Simulation summary

An O atom (bonded to 3 In and 1 Ga; 2.98 Å from the defect) at interstitial H (charge -1; as H on metal; nearest metals Zn at 1.6 Å, In at 2.1 Å, Zn at 2.8 Å, In at 3.0 Å and Ga at 3.3 Å) in amorphous InGaZnO4 (a-InGaZnO4) was studied in HSE06 on r²SCAN geometries (remark: such values missed their lab check; a learned potential made the glass; usually not the lowest form at this charge), where its ¹⁷O quadrupole coupling constant (C_Q) equals 3.86 MHz.